## PbCl2-type ThS2 (Pnma)
HSE06+SOC results
undoped electrical conductivity over relaxation time at 900 K: 9e-05 ×10¹⁸ per Ω m s

## BaYCuS3 (Cmcm)
r2SCAN+SOC results
ratio of a-axis electrical conductivity to relaxation time at 900 K without doping: 0.0018 ×10¹⁸ per Ω m s
undoped electrical conductivity over relaxation time along the b axis at 900 K: 0.00071 ×10¹⁸ per Ω m s
undoped electrical conductivity over relaxation time along the c axis at 900 K: 0.00070 ×10¹⁸ per Ω m s

## BiSb₃Te₆ (R3̄m)
HSE06+SOC results
ratio of a-axis electrical conductivity to relaxation time at 300 K without doping: 0.21 ×10¹⁸ per Ω m s
ratio of a-axis electrical conductivity to relaxation time at 600 K without doping: 2.4 ×10¹⁸ per Ω m s
ratio of a-axis electrical conductivity to relaxation time at 900 K without doping: 6.4 ×10¹⁸ per Ω m s
undoped electrical conductivity over relaxation time along the c axis at 300 K: 0.046 ×10¹⁸ per Ω m s
undoped electrical conductivity over relaxation time along the c axis at 600 K: 0.59 ×10¹⁸ per Ω m s
undoped electrical conductivity over relaxation time along the c axis at 900 K: 1.7 ×10¹⁸ per Ω m s

## HfGa₂ (I4₁/amd)
r2SCAN+SOC results
remark: The undoped crystal's own electrons and holes change the coefficient by 10 μV/K or more up to 10²¹ per cm³ at 300 K, up to 10²¹ at 600 K and up to 10²¹ at 900 K, and the second set's often at heavier doping and lower temperature too. Those values hang on the overlap, and on giving electrons and holes the same relaxation time. HSE06 gives these bands no gap
undoped electrical conductivity over relaxation time at 300 K: 330 ×10¹⁸ per Ω m s
undoped electrical conductivity over relaxation time at 600 K: 330 ×10¹⁸ per Ω m s
undoped electrical conductivity over relaxation time at 900 K: 330 ×10¹⁸ per Ω m s

## ScSbSe3 (R3m)
r2SCAN+SOC results
remark: The undoped crystal's own electrons and holes change the coefficient by 10 μV/K or more up to 10¹⁸ per cm³ at 900 K, and the second set's often at heavier doping and lower temperature too. Those values hang on the gap, and on giving electrons and holes the same relaxation time. r2SCAN usually makes a gap too narrow. HSE06 gives these bands a gap of 0.98 eV
ratio of a-axis electrical conductivity to relaxation time at 600 K without doping: 0.0014 ×10¹⁸ per Ω m s
ratio of a-axis electrical conductivity to relaxation time at 900 K without doping: 0.041 ×10¹⁸ per Ω m s
undoped electrical conductivity over relaxation time along the c axis at 600 K: 0.0013 ×10¹⁸ per Ω m s
undoped electrical conductivity over relaxation time along the c axis at 900 K: 0.033 ×10¹⁸ per Ω m s

## MgHg₂S₃ (Imm2)
HSE06+SOC results
undoped electrical conductivity over relaxation time at 900 K: 0.00046 ×10¹⁸ per Ω m s

## OsSbSe (P2₁/c)
HSE06+SOC results
undoped electrical conductivity over relaxation time at 900 K: 0.00062 ×10¹⁸ per Ω m s

## CrP₂ (C2/m)
HSE06+SOC results
intrinsic conductivity per relaxation time σ/τ at 300 K along the least conductive axis: 49 ×10¹⁸ per Ω m s
intrinsic conductivity per relaxation time σ/τ at 600 K along the least conductive axis: 49 ×10¹⁸ per Ω m s
intrinsic conductivity per relaxation time σ/τ at 900 K along the least conductive axis: 50 ×10¹⁸ per Ω m s

## In₂Se₂S (C2/m)
r2SCAN+SOC results
undoped electrical conductivity over relaxation time at 900 K: 0.00053 ×10¹⁸ per Ω m s

## Zr₃Pd₄As₄ (Pm)
HSE06+SOC results
undoped electrical conductivity over relaxation time at 300 K: 28 ×10¹⁸ per Ω m s
undoped electrical conductivity over relaxation time at 600 K: 28 ×10¹⁸ per Ω m s
undoped electrical conductivity over relaxation time at 900 K: 30 ×10¹⁸ per Ω m s

## Sr₃Ge₂N₂ (P2₁/m)
HSE06+SOC results
intrinsic conductivity per relaxation time σ/τ at 300 K along the least conductive axis: 5.2 ×10¹⁸ per Ω m s
intrinsic conductivity per relaxation time σ/τ at 600 K along the least conductive axis: 5.2 ×10¹⁸ per Ω m s
intrinsic conductivity per relaxation time σ/τ at 900 K along the least conductive axis: 5.3 ×10¹⁸ per Ω m s

## Na2AuSb (Cmcm)
HSE06+SOC results
undoped electrical conductivity over relaxation time at 300 K: 4.7e-05 ×10¹⁸ per Ω m s
undoped electrical conductivity over relaxation time at 600 K: 0.033 ×10¹⁸ per Ω m s
undoped electrical conductivity over relaxation time at 900 K: 0.40 ×10¹⁸ per Ω m s